* Rb3BaIn2Hf2SbO12 [P3m1]: PBEsol formation energy -2.27 eV/atom
* NaBiTe2 [R-3m]: r2SCAN formation energy -0.65 eV/atom
* Zr5TaNi6 [Amm2]: r2SCAN density 8.46 g/cm³, energy above competing phases 25 meV/atom, cohesive energy 5.76 eV/atom, states at Fermi level 0.57 per eV per atom
* Mg2CdZn2S5 [P21]: a search for surface states (r²SCAN) (remark: may differ on a face or cut of like energy) computed reach of empty surface states into the gap 0.00 eV, computed reach of filled surface states into the gap 0.01 eV, computed part of the gap that surface states fill 0.01 eV
* GeTa2Te4 [Pnnm]: r²SCAN+rVV10 density 8.67 g/cm³, energy above competing phases 231 meV/atom, cohesive energy 4.59 eV/atom
* LiSbS2 [R-3]: HSE06 computed least direct gap 2.29 eV
* Ta2VO6 [I41/amd], (001)-oriented surface: r2SCAN surface energy 1.10 J/m2
* Na2Ba3Ca5B6N12 [P2/m]: r2SCAN volume 14.9 Å³/atom
* Pr4Ni25 [P63/mmc]: r2SCAN (remark: 4f moments left out; the magnetic order is undecided) magnetic moment 0.36 μB/atom
* Ti8CdB14Sb [P3m1]: a learned potential, on slabs that it relaxed and DFT didn't mean surface energy of the equilibrium shape, from slabs that a learned potential relaxed and DFT didn't 1.27 J/m², share of the equilibrium shape on its main form of face, from slabs that a learned potential relaxed and DFT didn't 75 %, flatness of the equilibrium shape, from slabs that a learned potential relaxed and DFT didn't 5.58, elongation of the equilibrium shape, from slabs that a learned potential relaxed and DFT didn't 1, sphericity of the equilibrium shape, from slabs that a learned potential relaxed and DFT didn't 0.59
* Mg3In4 [I4/mmm], (110)-oriented surface: r²SCAN+rVV10 surface energy 0.71 J/m2
* Al5CO4N [P3]: HSE06 computed band gap 4.72 eV
* Hf2CuBeAl2 [C2/m]: r2SCAN (remark: the magnetic order is undecided) largest atomic moment 0.40 μB, magnetisation 0.18 T, size of the spin polarisation at Fermi level 16 %, lead of parallel spins over the best other order 2 meV per magnetic atom
* Be2Sn3Se3S3Cl4 [P-1]: r2SCAN formation energy -0.91 eV/atom
* MgCdZn2Te4 [I-42m]: r²SCAN+rVV10 formation energy -0.64 eV/atom
* Li5TlO4 [P42/nmc]: r2SCAN shear modulus 48 GPa, Young's modulus 122 GPa
* Mn6Pd7Ge5 [Imm2], (211) surface: r2SCAN surface energy 1.26 J/m2
* Cs3LaF6 [Ia-3]: HSE06 computed least direct gap 7.25 eV
* FeZr4Ru3Te4 [Pm]: r²SCAN+rVV10 magnetic moment 0.00 μB/atom
* LiAg3Se2 [Pn-3m]: r²SCAN+rVV10 density 6.52 g/cm³, energy above competing phases 60 meV/atom, cohesive energy 3.14 eV/atom, states at Fermi level 0.01 per eV per atom
* Bi6RhThO8(NO3)8 [Cm], (201)-oriented surface: r²SCAN+rVV10 (remark: perhaps lowered by a distortion) surface energy 0.42 J/m2
* CaHgMo2O8 [P-1], interstitial H: the study of a defect in HSE06 (with r²SCAN+rVV10's lattice and size correction) defect's deepest level by HSE06, from the nearer band edge 0.50 eV, interstitial hydrogen's donor level below the conduction-band bottom, by HSE06 0.50 eV, formation energy of interstitial H⁺ at the valence-band top, from H2 gas, by HSE06 -2.05 eV
* Rh6PdHg3Ga6 [P4/mmm]: r2SCAN formation energy -0.52 eV/atom
* PtSiS [Pca21]: r2SCAN formation energy -0.83 eV/atom
* L12 VIr3: r2SCAN formation energy -0.54 eV/atom
* K2HgO2 [I4/mmm]: r2SCAN bulk modulus 34 GPa
* CaCd5As2Cl6 [P-3m1]: r²SCAN+rVV10 density 4.20 g/cm³, energy above competing phases 8 meV/atom, cohesive energy 2.89 eV/atom
* alpha-AlF3 [R-3c]: r2SCAN formation energy -3.89 eV/atom [measured: formation enthalpy -1510.4 kJ/mol (single crystal, 298.15 K, fluorine combustion calorimetry)]
* Ba2AgReO6 [Fm-3m]: r2SCAN shear modulus 29 GPa, Young's modulus 79 GPa
* Al2ZrTe4 [P-3m1]: r²SCAN+D4 magnetic moment 0.00 μB/atom
* Ca7La16BeSn8O48 [P1]: HSE06 volume 14.3 Å³/atom
* Na4GeTe4 [P-421c]: r²SCAN+rVV10 magnetic moment 0.00 μB/atom